DFT results

Q: What does r²SCAN+D3(BJ) give for a 2D slab of NiTa2S6 (space group C2/m, #12) (layer count 1)?
A: The cleaving energy is 0.42 J m⁻².

Task: estimate the TM result for Ti at the Al position (Ti(Al)) in D0c Pt3Al (1 out of 8).
Answer: average DOS within approximately ±0.4 eV of the Fermi level 0.522 states/eV per atom

Task: estimate the DFT (LDA) result for S substituting for O in CaNi3O4 (space group Pm-3n) (1 in 16) (remark: doubtful: it includes the strain energy of another functional's geometry).
Answer: substitution energy 3.04 eV

Task: estimate the DFT-r2SCAN result for SrCeN2(10-10) (space group R-3m, #166) (10.4 Å slab).
Answer: work function φ 2.87 eV